Calculated properties

## monoclinic hafnium dioxide (P2$_1$/c, #14), tantalum–nitrogen defect pair (Ta$_{Hf}$–N$_{i}$), charge -3, spin 1/2, about C1 symmetry, nucleus: N with 1 Ta at 2.10 Å, 3 Hf at 2.12 to 2.23 Å and 1 O at 2.38 Å, part of the defect, 2.1 Å from the atom with the most spin
r2SCAN on HSE06 geometries results
Voronoi atomic spin population ρ: 0.035 electrons

## cubic diamond (carbon), substitutional antimony, charge 0, spin 1/2, about C3v symmetry, nucleus: C with 4 C at 1.54 to 1.55 Å, 4.37 Å from the atom with the most spin, mean of 3 alike
r2SCAN on HSE06 geometries results
remark: the cell is far too small for this state
Voronoi atomic spin population ρ: 0.005 electrons

## diamond cubic Si (Fd-3m), Bi on Si's site next to interstitial N, charge +1, spin 1/2, about Cs symmetry, nucleus: Si with 1 N at 1.73 Å and 3 Si at 2.30 to 2.56 Å, with the most spin
HSE06 results
remark: sensitive to the k-mesh
Voronoi atomic spin population ρ: 0.342 electrons
N$_s$↑ − N$_s$↓ in the atom's PAW sphere: 0.015 electrons
l = 1 component of the spin population in the atom's PAW sphere: 0.124 electrons
d-orbital spin population in the atom's PAW sphere: 0.002 electrons

## cubic gallium monophosphide, substitutional chromium on the gallium site, charge 0, spin 3/2, about C3v symmetry, nucleus: Ga with 4 P at 2.35 to 2.36 Å, 3.96 Å from the atom with the most spin, mean of 3 alike
PBEsol on HSE06 geometries results
Voronoi atomic spin population ρ: 0.025 electrons

## 4H-carborundum (P6$_3$mc, #186), beryllium–fluorine defect pair (Be$_{Si}$–F$_{C}$), 4H polytype, charge 0, spin 1/2, on the hexagonal site of Si and the quasi-cubic site of C, about C1 symmetry, nucleus: Si with 4 C at 1.88 to 1.89 Å, 2.91 Å from the atom with the most spin
DD-PBE0 on HSE06 geometries results
remark: this charge is never the stable one
Voronoi atomic spin population ρ: 0.024 electrons

## anatase titanium(IV) oxide (I4$_1$/amd, #141), substitutional vanadium on the titanium site, charge 0, spin 1/2, about Cs symmetry, nucleus: V with 6 O at 1.77 to 2.08 Å, part of the defect and with the most spin
r2SCAN on HSE06 geometries results
Voronoi atomic spin population ρ: 0.948 electrons

## ordered Hf$_{0.5}$Zr$_{0.5}$O$_2$ (Pc, #7), fluorine–titanium defect pair (F$_{O}$–Ti$_{Hf}$), polar orthorhombic phase, Hf and Zr in alternate (001) planes, charge -1, spin 1, on the O site with 2 Hf and 1 Zr at a mean 2.11 Å, about C1 symmetry, nucleus: Hf with 7 O at 2.06 to 2.29 Å, 3.5 Å from the atom with the most spin
r2SCAN on HSE06 geometries results
Voronoi atomic spin population ρ: 0.005 electrons

## hexagonal gallium mononitride, germanium–manganese defect pair (Ge$_{Ga}$–Mn$_{Ga}$), charge +1, spin 2, about C1 symmetry, nucleus: Mn with 4 N at 1.92 to 2.08 Å, part of the defect and with the most spin
HSE06 results
Voronoi atomic spin population ρ: 3.836 electrons
N$_s$↑ − N$_s$↓ in the atom's PAW sphere: 0.027 electrons
l = 1 component of the spin population in the atom's PAW sphere: 0.049 electrons
d-orbital spin population in the atom's PAW sphere: 3.668 electrons

## baddeleyite (zirconium oxide), silicon–oxygen defect pair (Si$_{Zr}$–O$_{i}$), charge -1, spin 1/2, about C1 symmetry, nucleus: Si with 4 O at 1.63 to 1.65 Å, part of the defect, 1.63 Å from the atom with the most spin
DD-PBE0 on HSE06 geometries results
remark: this charge is never the stable one
Voronoi atomic spin population ρ: 0.012 electrons

## hexagonal lanthanum(III) oxide, substitutional zinc on the lanthanum site, charge +1, spin 1, about Cs symmetry, nucleus: La with 7 O at 2.35 to 2.81 Å, 2.76 Å from the atom with the most spin, mean of 2 alike
DD-PBE0 on HSE06 geometries results
remark: a lower, rearranged state exists
Voronoi atomic spin population ρ: -0.005 electrons

## alpha-Al2O3 (R-3c), interstitial Rh, charge +2, spin 1/2, about Ci symmetry, nucleus: Rh with 6 O at 2.01 to 2.16 Å and 2 Al at 2.27 to 2.28 Å, part of the defect and with the most spin
DD-PBE0 on HSE06 geometries results
Voronoi atomic spin population ρ: 0.725 electrons